First-principles data

| Formula | Symmetry | System | Method | Result |
|---|---|---|---|---|
| InAlP2 | R3m | -2.4% uniaxial strain along [11-20] | r2SCAN | directionally averaged hole effective mass (harmonic mean) 0.299 m_e; strain energy per atom 4.762 meV per atom; tension-positive uniaxial stress -2.779 GPa |
| monoclinic CsCdI<sub>2</sub>Br | C2, No. 5 | - | LDA | average volume per atom 35.7 Å3/atom |